First-principles data

GGA-PBEsol gives TaW2Ga in P4/mmm a bulk elastic modulus of 242 GPa.
GGA-PBEsol predicts that NiAuIn in Imma, no. 74 has a bulk elastic modulus of 118 GPa.